Formula & Space group & Case & Method & Remark & ΔEf [eV] \\
\hline
monoclinic intermetallic MnFe₈Pt₂Pd & Pm, monoclinic & V_Fe[0] (site 1 of 5), 24-site supercell, all Δμ = 0 relative to the elemental phases & DFT (r2SCAN) & not the ground state; doubtful: it includes the strain energy of another functional's geometry & 1.2 \\
tetragonal intermetallic VNi₂Al & P4/mmm, tetragonal & Vac_V[0], 32-site supercell, all Δμ = 0 relative to the elemental phases & DFT (PBEsol) & - & 2.4 \\
cubic cesium potassium molybdenum fluoride (Cs₂KMoF₆) & Fm3̄m, cubic & V_F[0], 30-site supercell, all Δμ = 0 relative to the elemental phases & DFT (PBEsol) & - & 5.5 \\
orthorhombic strontium niobium titanium oxide (Sr₃NbTi₂O₉) & Cmmm, orthorhombic & V_O[0] (site 2 of 4), 30-site supercell, all Δμ = 0 relative to the elemental phases & mBEEF & doubtful: it includes the strain energy of another functional's geometry & 6.4 \\